Calculated properties

compound & theory & direction-averaged Drude plasma frequency [eV] & direction-averaged resistivity scaling figure of merit (ρ_0λ) [10⁻¹⁶ Ω m²] & expt. \\
\hline
palladium (Pd) & vdW-DF & 6.507 & 4.802 & plasma energy 6.5 eV (crystalline, Drude fit) \\
face-centered cubic tin & PBE & 10.65 & 6.573 & - \\